formula	space group	system	method	remark	result	expt.
ordered Ga0.5Al0.5Sb0.25P0.25As0.5	#39	-	WC	-	hole effective mass (harmonic mean over directions) 0.161 m₀	-
3R-MoS2	-	-	GW (G0W0@PBE)	-	calculated lowest direct band-gap energy E_dir 2.301 eV	-
ordered Ba0.5Ca0.5ZrO3	#123	-	DFT-PBEsol	-	ΔHf -3.30 eV per atom	-
Ga2TeSe	P63mc	+1.5% biaxial strain in the (0001) plane	PET-MAD-S 1.6+D3(BJ) (machine-learned potential)	-	strain energy 3.628 meV/atom; avg. in-plane stress (+ = tension) 1.399 GPa	-
wurtzite ZnS	-	(0001) biaxial strain, ε∥ = +2%, ε⊥ = 0	PBE0@PBE	-	calculated energy gap 3.94 eV	unstrained ZnS (2H, P63mc): band gap = 3.91 eV (2 K, gap at Gamma)
MgFeO2	Pmmm	+0.5% biaxial strain in the (001) plane	DFT-PBEsol	-	net magnetization 0.00 μB/atom	-
TiV2NbO8	Pmmm	at 5 GPa	DFT-PBEsol	-	volume 10.2 Å3/atom	-
BiScH6	#225	-	PET-OMAD-S (machine-learned potential)	without LO-TO splitting	highest optical phonon frequency at Γ 1593 cm-1	-
NbVO4	#109	-	DFT-PBE	-	density of states within about 0.4 eV of the Fermi energy 0.393 states/eV per atom; spin polarization ratio near the Fermi energy 80.20 %; max. atomic spin moment ms 1.619 Bohr magnetons	-
ordered Ge0.375Si0.625	#35	+1.6% [010] uniaxial strain	DFT-PBEsol	-	min. optical phonon freq. at Γ (imag. as negative) 85.51 cm-1	-
FeCoNi2B4	#6	-	DFT (LDA)	-	density of states within about 0.2 eV of the Fermi energy 0.393 states/eV per atom	-
SbVAs2I2	#187	-	DFT-PBE	-	net magnetization 0.16 μB/atom	-
rutile SnO2	P42/mnm	+3% uniaxial strain along [001]	SevenNet-0 (machine-learned potential)	-	strain energy 8.207 meV/atom; stress along the uniaxial loading direction (positive for tension) 6.941 GPa	-
LiInPCl	#10	under 3 GPa	DFT-PBEsol	-	calculated energy gap 0.00 eV	-
HfZrWC	P-6m2	-1% uniaxial strain along [0001]	DFT-r2SCAN	-	volume 16.3 Å3/atom	-
NbZrO4	Pc	-	MACE-MPA-0 (machine-learned potential)	-	volume 11.7 Å3/atom	-